Task: estimate the PET-OMAD-S (machine-learned potential) result for rhombohedral In4 Rh3(0001) (R-3m) (21.7 Å film).
Answer: surface formation energy 1.07 J m-2

Q: What does PBEsol+D3(BJ) give for the (001) surface of Cd4HgO5 (I4/m) (9.4 Å film) (remark: doubtful: it includes the strain energy of another functional's geometry)?
A: The surface formation energy is 1.19 J m-2.

Task: estimate the r2SCAN+rVV10 result for the (11-20) surface of In4AlN2As3 (R3m) (3.9 Å film).
Answer: surface formation energy 0.49 J m-2

Q: What does r2SCAN give for pyrite PdN2(001) (Pa-3) (12.1 Å film) (remark: doubtful: the cells may differ in a second way, such as a distortion that only some of them made, so their differences needn't come from the stated change)?
A: The surface formation energy is -0.76 J m-2.

Task: estimate the HSE06 result for monoclinic Mn2 S4 Ti1(010) (C2/m) (8.2 Å film) (remark: doubtful: it includes the strain energy of another functional's geometry).
Answer: surface formation energy 0.10 J m-2

Q: What does PBEsol give for the (11-20) surface of Nb3MoAl2C2 (P3m1) (7.7 Å film)?
A: The surface formation energy is 2.87 J m-2.

Task: estimate the HSE06 result for tetragonal Pt2 Ru1 Sc3(110) (P4/mmm) (7.0 Å film) (remark: doubtful: it includes the strain energy of another functional's geometry).
Answer: surface formation energy 1.72 J m-2

Task: estimate the r2SCAN result for trigonal As1 B3 P2(11-20) (P3m1) (8.1 Å film).
Answer: surface formation energy 1.86 J m-2

Task: estimate the PBEsol result for orthorhombic Ca1 N2 Ti1(100) (Pmmn) (5.4 Å film).
Answer: surface formation energy 1.43 J m-2

Q: What does MACE-MPA-0 (machine-learned potential) give for tetragonal C2 Ta1 Zr1(101) (P4/nmm) (9.1 Å film)?
A: The surface formation energy is 3.22 J m-2.

Task: estimate the HSE06 result for cubic Ag1 Au1 Mg2(110) (Fm-3m) (13.9 Å film) (remark: doubtful: it includes the strain energy of another functional's geometry).
Answer: surface formation energy 0.90 J m-2

Q: What does vdW-DF3-opt2 give for trigonal Br2 Cl1 Cs3(10-10) (P-3m1) (4.3 Å film) (remark: doubtful: it includes the strain energy of another functional's geometry)?
A: The surface formation energy is 0.26 J m-2.

Task: estimate the r2SCAN result for cubic Ag1 Pd2 Sn1(110) (Fm-3m) (4.5 Å film).
Answer: surface formation energy 0.97 J m-2

Q: What does r2SCAN give for the (001) surface of BaSi2 (P4332) (8.3 Å film)?
A: The surface formation energy is 0.77 J m-2.

Q: What does HSE12 give for hexagonal In2 Ir1 Zn1(0001) (P6_3/mmc) (8.6 Å film) (remark: doubtful: it includes the strain energy of another functional's geometry)?
A: The surface formation energy is 1.11 J m-2.

Task: estimate the HSE06 result for tetragonal Au2 Bi1 Mg1(110) (P4/mmm) (4.8 Å film) (remark: doubtful: it includes the strain energy of another functional's geometry).
Answer: surface formation energy 0.59 J m-2